CdI2-type TiTe$_2$ | r2SCAN+rVV10 | net spin moment: 0.0 μB/atom
rhombohedral BeGaSiP$_3$ in R3m | r2SCAN+rVV10 | net spin moment: 0.0 μB/atom
GaTiO2(AsO4) in P-1 | r2SCAN+rVV10 | net spin moment: 0.0 μB/atom
orthorhombic LaNi$_2$Al$_5$ in Immm | DFT (r2SCAN) | net spin moment: 0.0 μB/atom
delafossite CuGaO2 in R-3m | DFT (r2SCAN) | net spin moment: 0.0 μB/atom
orthorhombic Zn$_3$CoO$_4$ in Pmc2$_1$ | r2SCAN+U | net spin moment: 0.0 μB/atom
tetragonal Lu$_4$FeCo$_3$C$_4$ in P$\bar{4}$m2 | DFT-PBEsol | net spin moment: 0.0 μB/atom
GeWTe3 in P2/m | r2SCAN+rVV10 | net spin moment: 0.0 μB/atom